With BEEF-vdW, we obtain for MgBaGeO$_{4}$ (space group I$\bar{4}$) (compare: mixture) an energy of formation ΔE$_{f}$ at the BEEF-vdW level of -2.404 eV per atom, a BEEF-vdW ensemble standard deviation of the formation energy of 0.241 eV per atom, a spread in the energy relative to the mixture of competing phases of 10 meV/atom and a fraction of the ensemble in which it is lower in energy than the mixture of competing phases of 0.0 %.